crystal; system; theory; result
gaseous Zr(N(CH3)2)4; -; PBE0-D3(BJ); "distance from the Zr center to the coordinated N atom 2.051 Å; q(Zr) from IAO population analysis, central atom 1.39 e; QTAIM charge on the central Zr atom 2.39 e"
vacancy-compensated Sc-doped ZrO2 (monoclinic, P21/c) with 6.25% Sc on cation sites and 1.56% vacancies on O sites; clamped to the polar phase's (001) plane at -2% biaxial strain, in its own lowest orientation, one quasi-random Zr30Sc2O63 cell; r²SCAN+rVV10; "mean qB(Sc) 2.10 e; mean qB(Zr) 2.67 e; mean qB(O) -1.34 e"